Within PBEsol+D3, cesium strontium tin selenide (Cs$_2$SrSn$_2$Se$_4$) [C2/m] (remark: doubtful: it includes the strain energy of another functional's geometry) is found to have a formation energy of -1.12 eV per atom.
Within GGA-PBEsol, Sc4TiMnNi6 [P-3m1] is found to have a density of states within about 0.4 eV of the Fermi level of 0.894 states/eV per atom, a spin polarisation near the Fermi level of -8.52 %, a largest spin moment on one atom of 2.668 μB, a magnetocrystalline anisotropy (positive for an easy axis) of -0.045 meV/atom, a magnetocrystalline anisotropy per volume (positive for an easy axis) of -0.519 MJ/m³ and an orbital moment of the most magnetic element of 0.013 μB.
Within HISS, K$_2$H$_2$AlOF$_5$ [Cmcm] is found to have a calculated widest gap near the Fermi level of 9.209 eV and a calculated gap between filled and empty levels of 9.209 eV.
The (100) surface of Ca2GeP2 [Cmc21] (3.8 Å film) was studied in MACE-MPA-0 (machine-learned potential), where its surface energy equals 0.58 J/m².
Within HSE06, the (101) facet of gold silver germanide (Au$_5$Ag$_4$Ge) [P4/mmm] (11.4 Å film) is found to have a work function of 4.53 eV.
Within GGA-PBEsol, Bi substituting for Cd in AgCd2AlO4 [I-42m] (1 in 8) is found to have a density of states within about 0.4 eV of the Fermi level of 0.058 states/eV per atom.
Au substituting for Sc in wolframite-type ScNbO4 [P2/c] (1 in 4) was studied in PET-OMat-S+D3(BJ) (machine-learned potential), where its substitution energy equals 10.71 eV.
Within r²SCAN, a Lu-on-Ba substitution (6-fold site) in palmierite-type Ba$_3$Nb$_2$O$_8$ (1 in 12) (remark: doubtful) is found to have a net spin moment of the cell of 0.455 μB and a largest spin moment on one atom of 0.018 μB.